First-principles data

## orthorhombic SrIrRu (No. 74)
LDA results
remark: doubtful: it includes the strain energy of another functional's geometry
enthalpy of formation: 0.03 eV atom⁻¹

## In2SSe2 (Immm)
PET-OMat-S (machine-learned potential) results
enthalpy of formation: -0.43 eV atom⁻¹

## orthorhombic LaCoH₅ (No. 71)
PET-OMat-S (machine-learned potential) results
enthalpy of formation: -0.42 eV atom⁻¹

## La4Sc2O (I4/mmm)
HSE06 results
enthalpy of formation: -0.55 eV atom⁻¹

## monoclinic TiMo₃W₂PtCu (No. 6)
PET-OMat-S (machine-learned potential) results
enthalpy of formation: -0.02 eV atom⁻¹

## orthorhombic CaZn (No. 63)
LDA results
remark: doubtful: it includes the strain energy of another functional's geometry
enthalpy of formation: -0.22 eV atom⁻¹

## tetragonal VCrFe (No. 129)
TM results
remark: doubtful
enthalpy of formation: -0.09 eV atom⁻¹

## cubic CdScPdNi (No. 216)
r²SCAN-L results
enthalpy of formation: -0.46 eV atom⁻¹

## monoclinic In₃AlP₂As₂ (No. 8)
PBEsol results
enthalpy of formation: -0.25 eV atom⁻¹

## tetragonal YCo₂P₂ (No. 129)
PET-OMat-S (machine-learned potential) results
enthalpy of formation: -1.02 eV atom⁻¹

## orthorhombic Na₂GeSSe₂ (No. 36)
PET-MAD-S 1.6 (machine-learned potential) results
enthalpy of formation: -0.92 eV atom⁻¹

## N2S3O (Cc)
r²SCAN+D3(BJ) results
remark: doubtful
enthalpy of formation: 0.00 eV atom⁻¹

## hexagonal TlIrS₂ (No. 194)
BEEF-vdW results
enthalpy of formation: -0.37 eV atom⁻¹

## trigonal Sn₄S₅Se₂Te (No. 156)
rev-vdW-DF2 results
enthalpy of formation: -0.39 eV atom⁻¹

## triclinic Cu₈SiGe₃S₁₂ (No. 1)
SevenNet-l3i5+D3(BJ) (machine-learned potential) results
enthalpy of formation: -0.37 eV atom⁻¹

## tetragonal MgSnS₂ (No. 129)
r2SCAN results
enthalpy of formation: -1.00 eV atom⁻¹

## tetragonal Mn₂CuCoSe₄ (No. 111)
MACE-MPA-0 (machine-learned potential) results
enthalpy of formation: -0.32 eV atom⁻¹

## orthorhombic Cs₂Ru₄As₃P (No. 38)
SevenNet-l3i5 (machine-learned potential) results
enthalpy of formation: -0.48 eV atom⁻¹

## trigonal Ga₂Al₄Sb₃As₃ (No. 156)
PBEsol results
enthalpy of formation: -0.22 eV atom⁻¹

## monoclinic Au₄BSi (No. 12)
AM05 results
remark: doubtful: it includes the strain energy of another functional's geometry
enthalpy of formation: 0.29 eV atom⁻¹

## beta-tungsten carbide
r2SCAN results
enthalpy of formation: 0.28 eV atom⁻¹
lab value: WC (P-6m2): formation enthalpy = -38 kJ/mol, or -0.197 eV/atom (298 K)

## tetragonal ScAsSb (No. 129)
PBEsol results
enthalpy of formation: -0.60 eV atom⁻¹

## MgZnPbMnO6 (R3)
PBEsol results
enthalpy of formation: -1.63 eV atom⁻¹

## MnFe4Pt4Ni (P4mm)
PBEsol results
enthalpy of formation: -0.15 eV atom⁻¹

## tetragonal Mn₂FeSi (No. 123)
MACE-MPA-0 (machine-learned potential) results
enthalpy of formation: -0.26 eV atom⁻¹

## IrSi4O10 (P4/ncc)
vdW-DF2 results
enthalpy of formation: -2.28 eV atom⁻¹

## cubic niobium monosulfide (NbS) (No. 225)
r2SCAN results
enthalpy of formation: -0.61 eV atom⁻¹

## orthorhombic SrCu₂O₃ (No. 59)
LDA results
remark: doubtful: it includes the strain energy of another functional's geometry
enthalpy of formation: -1.62 eV atom⁻¹

## tetragonal PtAl₄Si (No. 123)
PET-OMat-S (machine-learned potential) results
enthalpy of formation: -0.48 eV atom⁻¹

## rhombohedral MgZn₃S₃Te (No. 160)
PBEsol results
enthalpy of formation: -0.73 eV atom⁻¹

## trigonal Ag₂CuSn (No. 156)
LAK results
remark: doubtful: it includes the strain energy of another functional's geometry
enthalpy of formation: 0.28 eV atom⁻¹

## tetragonal ordered ZnSe₀.₅S₀.₅ (No. 115)
r2SCAN results
enthalpy of formation: -0.91 eV atom⁻¹